Compound  Symmetry  Case  Theory  Remark  Electron affinity [eV]
monoclinic Br4Cl2TeTl2  C2/m, no. 12  (001)-oriented surface, film thickness 12.1 Å  HSE  -  3.91
tetragonal GaN4PZn2  I-4, no. 82  (100)-oriented surface, film thickness 4.5 Å  GGA-PBEsol  -  4.76
FrPbBi  Imm2  (010) surface, 7.2 Å film  GGA-PBEsol  -  2.95
monoclinic CuO2Rb  C2/c, no. 15  (100)-oriented surface, film thickness 6.4 Å  r²SCAN  -  1.52
trigonal AsBr6CdTl  P312, no. 149  (11-20)-oriented surface, film thickness 6.9 Å  HISS+SOC  -  3.58
monoclinic Bi3InSe6  P21/m, no. 11  (010)-oriented surface, film thickness 6.2 Å  N12  -  4.05
Cu2CdSiS4  I-42m  (100) surface, 5.4 Å film  HISS  -  4.44
Sn2S3Se  C2/m  sheet, 2 layers  r²SCAN  -  5.15
K2LiGaAs2  Cmce  (110) surface, 9.6 Å film  GAM  -  2.34
orthorhombic F5Rb2Sb  Cmcm, no. 63  (001)-oriented surface, film thickness 13.6 Å  GGA-PBEsol  -  1.62
trigonal Ga4NP3  P3m1, no. 156  (11-20)-oriented surface, film thickness 9.2 Å  r²SCAN  -  4.14
Ag2SnTe3  Fdd2  (010) surface, 13.5 Å film  HSE  -  4.55
orthorhombic Br3K2Tl  Immm, no. 71  (001)-oriented surface, film thickness 20.9 Å  LAK  -  1.27
monoclinic LaSe2  P21/c, no. 14  (001)-oriented surface, film thickness 8.4 Å  GGA-PBEsol  -  3.68
ZnB2C8N8  -  neutral C vacancy (site 1 of 2) in a sheet, 19-atom cell  GAM  doubtful  5.55
rhombohedral F2O2U  R-3m, no. 166  atomically thin sheet, 2-layer  rVV10+SOC  -  7.17
KNaCu2Te2  P-3m1  (11-20) surface, 6.6 Å film  r²SCAN  -  2.53
Y2Sc2AlN5  C2/m  (110) surface, 12.1 Å film  HISS  -  1.88
monoclinic NbO4V  C2/m, no. 12  (110)-oriented surface, film thickness 7.3 Å  r²SCAN  -  4.27
trigonal BiGeNaTe3  P3m1, no. 156  (11-20)-oriented surface, film thickness 4.3 Å  r²SCAN  -  3.26
hexagonal KO2Sc  P63/mmc, no. 194  (11-20)-oriented surface, film thickness 4.8 Å  GGA-PBEsol  -  1.20
trigonal ordered In0.5Ga0.5P0.5Sb0.5  P3m1, no. 156  (11-20)-oriented surface, film thickness 6.3 Å  GGA-PBEsol  -  4.69
monoclinic S2Sr  C2/c, no. 15  (010)-oriented surface, film thickness 9.0 Å  optB88-vdW  -  2.94
rhombohedral Cl6Cu2Sn  R3, no. 146  atomically thin sheet, 2-layer  HSE06+D3  doubtful  4.58
cubic AlCl6Fr2K  Fm-3m, no. 225  (110)-oriented surface, film thickness 11.2 Å  HSE  -  2.04
Hg3Zn2Se2Te3  Cm  (010) surface, 8.7 Å film  GAM  -  4.07
rhombohedral ordered In0.6Al0.4Sb  R3m, no. 160  (11-20)-oriented surface, film thickness 4.5 Å  TASK  -  3.22
GaRhSe3  -  atomically thin sheet  EV93  -  4.25
rhombohedral ordered Mg0.2Zn0.8S0.6Te0.4  R3m, no. 160  (11-20)-oriented surface, film thickness 4.0 Å  OFR2  -  2.96
CuC3NH4I  -  neutral H vacancy (V_H) (site 4 of 4) in a sheet, supercell of 40 atoms  GGA-PBEsol  doubtful  4.48
monoclinic Li2O3Ti  C2/c, no. 15  (010)-oriented surface, film thickness 4.3 Å  HSEsol  -  3.32
trigonal AcBi2Li2Rb  P-3m1, no. 164  (11-20)-oriented surface, film thickness 7.3 Å  GGA-PBEsol  -  2.99